Simulation summary

HfTiSe2Te2, isolated sheet; PBE; work function Φ: 4.83 eV